First-principles data

With r2SCAN, we obtain for the Mn-on-Al substitutional defect at a CsCl-type NiAl Σ5 (210)[001] symmetric tilt CSL boundary (solute coverage of 1.36 nm⁻²) a shortest Mn-Ni contact of 2.49 Å, a shortest Mn-Al contact of 2.85 Å, a Bader charge of the Mn solute of 0.58 e, a dilation normal to the GB plane relative to the clean GB of 0.00 Å and a local magnetic moment on the Mn solute of 3.74 μ_B.